With r2SCAN+rVV10, we obtain for Li7Mg5 (C2/m, #12) a density of 1.15 g/cm³, an energy above competing phases of 3 meV/atom, a cohesive energy of 1.74 eV/atom and a states at Fermi level of 0.42 per eV per atom.
Calculations on CaCo3O(PO4)3 (P2_1/m, #11) with r2SCAN+U yield a density of 3.69 g/cm³ and an energy above competing phases of 36 meV/atom.
With r2SCAN+rVV10, we obtain for Li6AuTl (R-3m) a density of 5.56 g/cm³, an energy above competing phases of 9 meV/atom, a cohesive energy of 2.28 eV/atom and a states at Fermi level of 0.33 per eV per atom.
Calculations on Ho3CoO6 (Cmc21) with r2SCAN+rVV10 yield a density of 8.39 g/cm³ and an energy above competing phases of 54 meV/atom.
Calculations on Ag2GeTeS2 (Imm2, #44) with r2SCAN+rVV10 yield a density of 5.35 g/cm³, an energy above competing phases of 37 meV/atom and a cohesive energy of 3.38 eV/atom.
Calculations on PdRh2Te6 (C2/m, #12) with DFT-r2SCAN yield a density of 7.99 g/cm³, an energy above competing phases of 13 meV/atom, a cohesive energy of 3.59 eV/atom and a states at Fermi level of 0.38 per eV per atom.
Calculations on olivine-type Mg2SiSe4 with r2SCAN+rVV10 yield a density of 4.03 g/cm³, an energy above competing phases of -26 meV/atom and a cohesive energy of 3.84 eV/atom.
Calculations on KY2CuS4 (Cmcm) with r2SCAN+rVV10 yield a density of 3.79 g/cm³, an energy above competing phases of -23 meV/atom and a cohesive energy of 5.19 eV/atom.
Calculations on TiNbGaC (P-3m1, #164) with DFT-r2SCAN yield a density of 6.58 g/cm³, an energy above competing phases of 27 meV/atom, a cohesive energy of 6.13 eV/atom and a states at Fermi level of 0.33 per eV per atom.
Calculations on MnCo5Al6 (P4/mmm) with DFT-r2SCAN yield a density of 6.06 g/cm³, an energy above competing phases of 9 meV/atom, a cohesive energy of 4.53 eV/atom and a states at Fermi level of 0.30 per eV per atom.
Calculations on hexavanadium tridecaoxide (V6O13) (Fmmm, #69) with DFT-r2SCAN yield a density of 3.97 g/cm³, an energy above competing phases of 11 meV/atom, a cohesive energy of 6.00 eV/atom and a states at Fermi level of 0.28 per eV per atom. Experimentally, V6O13 (monoclinic, C2/m) has a density of 3.9 g/cm³.
With rev-vdW-DF2, we obtain for Nb3Te2 (I4/mmm, #139) a density of 7.91 g/cm³, an energy above competing phases of -9 meV/atom and a states at Fermi level of 0.53 per eV per atom.
Calculations on PbPt2Te3 (P-3m1, #164) with r2SCAN+rVV10 yield a density of 10.54 g/cm³, an energy above competing phases of -6 meV/atom, a cohesive energy of 4.24 eV/atom and a states at Fermi level of 0.45 per eV per atom.
Calculations on Cu3MgFe2O8 (C2/m, #12) with r2SCAN+U yield a density of 5.24 g/cm³, an energy above competing phases of 182 meV/atom and a states at Fermi level of 0.18 per eV per atom.
Calculations on scheelite-type strontium molybdate with r2SCAN+U yield a density of 4.69 g/cm³ and an energy above competing phases of -251 meV/atom. When it is measured, the density is 4.662 g/cm³ (scheelite).
With r2SCAN+rVV10, we obtain for TiNbSe5 (P-1, #2) a density of 5.69 g/cm³, an energy above competing phases of 29 meV/atom, a cohesive energy of 4.59 eV/atom and a states at Fermi level of 0.13 per eV per atom.
With DFT-r2SCAN, we obtain for Rb8Ta6O19 (R-3) a density of 4.86 g/cm³, an energy above competing phases of 42 meV/atom and a cohesive energy of 5.98 eV/atom.
Calculations on Ruddlesden-Popper barium orthoplumbate (I4/mmm, #139) with r2SCAN+rVV10 yield a density of 7.39 g/cm³, an energy above competing phases of -21 meV/atom and a cohesive energy of 5.00 eV/atom. In experiments on it, the density is 7.34 g/cm³ (tetragonal).
Calculations on YPtGa3 (I4mm) with DFT-r2SCAN yield a density of 8.74 g/cm³, an energy above competing phases of 13 meV/atom, a cohesive energy of 4.49 eV/atom and a states at Fermi level of 0.38 per eV per atom.
Calculations on Tb3AuO6 (P-1, #2) with DFT-r2SCAN yield a density of 9.32 g/cm³ and an energy above competing phases of -15 meV/atom.
Calculations on Hf4ZrN4 (I4/m, #87) with r2SCAN+rVV10 yield a density of 12.33 g/cm³, an energy above competing phases of 45 meV/atom, a cohesive energy of 7.57 eV/atom and a states at Fermi level of 0.42 per eV per atom.
Calculations on CaPd3As2 (C2/m, #12) with DFT-r2SCAN yield a density of 7.83 g/cm³, an energy above competing phases of -28 meV/atom, a cohesive energy of 4.13 eV/atom and a states at Fermi level of 0.40 per eV per atom.
Calculations on CdSn2As2 (R-3m) with r2SCANh yield a density of 6.76 g/cm³ and an energy above competing phases of 106 meV/atom.
Calculations on arsenolite (As4O6) (Fd-3m) with r2SCAN+rVV10 yield a density of 4.03 g/cm³ and a cohesive energy of 4.23 eV/atom. When it is measured, the density is 3.87 g/cm³ (arsenolite, 298 K, X-ray density) and the cohesive energy is 4.1007 eV per atom (arsenolite, 0 K).
Calculations on Bi2Sn2S5 (P-3m1, #164) with r2SCAN+rVV10 yield a density of 5.94 g/cm³, an energy above competing phases of 58 meV/atom and a cohesive energy of 3.47 eV/atom.
Calculations on ScRuIn (I4mm, #107) with DFT-r2SCAN yield a density of 7.99 g/cm³, an energy above competing phases of -10 meV/atom and a cohesive energy of 4.75 eV/atom.
With DFT-r2SCAN, we obtain for SrP2 (P2_1/c, #14) a density of 3.38 g/cm³, an energy above competing phases of -1 meV/atom and a cohesive energy of 3.81 eV/atom.
With r2SCAN+rVV10, we obtain for Ag(AsF6)F (Pnma, #62) a density of 4.12 g/cm³, an energy above competing phases of -8 meV/atom and a cohesive energy of 3.38 eV/atom.
Calculations on Sc3OsO (Cmcm, #63) with DFT-r2SCAN yield a density of 7.07 g/cm³, an energy above competing phases of 35 meV/atom, a cohesive energy of 6.14 eV/atom and a states at Fermi level of 0.69 per eV per atom.
With DFT-r2SCAN, we obtain for AgHgVO4 (C2, #5) a density of 7.07 g/cm³, an energy above competing phases of 28 meV/atom and a cohesive energy of 4.17 eV/atom.
With r2SCAN+U, we obtain for spinel iron orthogermanate a density of 5.50 g/cm³ and an energy above competing phases of -43 meV/atom. When it is measured, the density is 5.51 g/cm³ (spinel, calculated from cell).
Calculations on Mg2NbN3 (P21/c) with DFT-r2SCAN yield a density of 4.83 g/cm³, an energy above competing phases of 12 meV/atom and a cohesive energy of 5.27 eV/atom.